LiMgScWN<sub>4</sub> (space group Pc) by r²SCAN → hydrostatic piezoelectric charge coefficient 13.0 pC/N, maximum shear piezoelectric coefficient 34.0 pC/N, max. thickness-shear k² 25.4 %
Mn<sub>3</sub>O<sub>5</sub> (space group C2/c) by r²SCAN+U → E<sub>f</sub> -1.91 eV/atom